## TiB2 (P6/mmm, no. 191), AlB2-type, uniaxial tension along [10-10], other stress components relaxed
r²SCAN results
distance between the B-B neighbours that the load stretches most (at 0% tensile strain): 1.746 Å
distance between the B-B neighbours that the load stretches most (at 1% tensile strain): 1.762 Å
distance between the B-B neighbours that the load stretches most (at 2.5% tensile strain): 1.786 Å
distance between the B-B neighbours that the load stretches most (at 5% tensile strain): 1.830 Å
distance between the B-B neighbours that the load stretches most (at 7.5% tensile strain): 1.890 Å
distance between the B-B neighbours that the load stretches most (at 10% tensile strain): 1.955 Å